Simulation summary

Crystal & Space group & Case & Method & Result \\
\hline
perovskite O3ScY & - & partner: Ag(001), face: (1 0 1) & r²SCAN & r2SCAN work of adhesion to Ag(001) 0.77 J m⁻² \\
monoclinic FOSc & P2_1/c & - & r²SCAN & r2SCAN work of adhesion to Ag(001) 0.29 J m⁻²; r2SCAN interface energy with Ag(001) 1.62 J m⁻²; adhesion-to-cohesion ratio for contact with silver (001) at the r²SCAN level 0.14 \\
GeHf3O8 & I-42m & partner: Ag(001), face: (1 1 2) & r²SCAN & r2SCAN work of adhesion to Ag(001) 0.81 J m⁻² \\
brannerite-type CdO6V2 & C2/m & - & r²SCAN & r2SCAN work of adhesion to Ag(001) 0.51 J m⁻²; r2SCAN interface energy with Ag(001) 0.98 J m⁻²; adhesion-to-cohesion ratio for contact with silver (001) at the r²SCAN level 0.26 \\
Cu2S3Si & Cmc2_1 & - & r²SCAN & r2SCAN work of adhesion to Ag(001) 0.36 J m⁻² \\
In2O9Sc4 & P-3c1 & - & r²SCAN & r2SCAN work of adhesion to Ag(001) 0.77 J m⁻²; adhesion-to-cohesion ratio for contact with silver (001) at the r²SCAN level 0.38 \\
CdCu2In2Se5 & C222_1 & partner: Ag(001) & r²SCAN & r2SCAN work of adhesion to Ag(001) 0.67 J m⁻²; adhesion-to-cohesion ratio for contact with silver (001) at the r²SCAN level 0.34; r2SCAN interface energy with Ag(001) 0.86 J m⁻² \\
CaSc2O4 & Pnma & - & r²SCAN & r2SCAN work of adhesion to Ag(001) 0.39 J m⁻² \\